| Formula | Space group | Functional | Theoretical E_gap [eV] |
|---|---|---|---|
| ordered Mg₀.₅Hg₀.₅O | R3̄m | r²SCANh | 3.1 |